| Crystal | Symmetry | Functional | Result |
|---|---|---|---|
| Bi2Fe2O7 | Fd-3m | r²SCAN | mean Fe spin moment together with the spin it induces in its surroundings 3.98 μ_B |
| tetragonal RhIr | #141 | r²SCAN | real part of the dielectric function at 633 nm -30; imaginary permittivity ε″ at 633 nm 39 |